YFe2GeP [I4mm], neutral Y vacancy, 25-atom cell; DFT-HSE06 (remark: doubtful: the average over energy may be far from the value at the Fermi level itself, and can even change the other way); density of electronic states g(E) within roughly 0.4 eV on either side of the Fermi level 0.434 states/eV per atom
Mn2CdBr6, neutral V_Cd in a sheet, 36-atom supercell; HSEsol; E_vac − E_CBM 6.89 eV
NbZrCGe [P-3m1, trigonal], (11-20) slab, 6.5 Å thin film; DFT-PBEsol; E_vac − EF 3.67 eV
BeLiAs [P63mc, hexagonal], (11-20) slab, 7.7 Å thin film; PBEsol+D3(BJ); E_vac − E_CBM 2.80 eV
Rh3BaGe2 [P6/mmm, hexagonal]; DFT-PBEsol; bulk modulus B 142 GPa
Al3Ni2Nb [P4/mmm, tetragonal], (110) slab, 4.0 Å thin film; DFT-r2SCAN; γ_surf 1.87 J/m2
Ga6RhIr2 [P-3m1, trigonal], neutral Ga_Rh, 36-atom supercell; DFT (LDA); density of electronic states g(E) within roughly 0.4 eV on either side of the Fermi level 0.432 states/eV per atom
Sn3Ni2RhSc3 [P-62m, hexagonal], (10-10) slab, 6.3 Å thin film; DFT-r2SCAN; density of electronic states g(E) within roughly 0.2 eV on either side of the Fermi level 0.666 states/eV per atom